Computed values

Formula & System & Functional & Remark & ⁶⁷Zn isotropic hf coupling [MHz] & Smallest-magnitude ⁶⁷Zn A-tensor principal component [MHz] & Principal value of A(⁶⁷Zn) with the second-largest magnitude [MHz] & Largest-magnitude principal value of the ⁶⁷Zn hyperfine tensor [MHz] \\
\hline
InGaZnO$_4$ (amorphous) & Zn atom (neighbours O at 1.88, 1.94 and 1.97 Å; nearest metal Zn at 2.95 Å; 2.09 Å from the defect) at an O vacancy (charge +1; the missing O was bonded to 1 In, 1 Ga and 1 Zn; nearest metals In at 1.9 Å, Zn at 2.1 Å, Ga at 2.3 Å, In at 3.0 Å and In at 3.4 Å) & r2SCAN meta-GGA & not checked against measurements; a learned potential made the glass; it may ionize in a larger cell; the isotropic part lacks core polarization; this form is never the stable one in HSE06 & 101 & 94.0 & 98.0 & 110 \\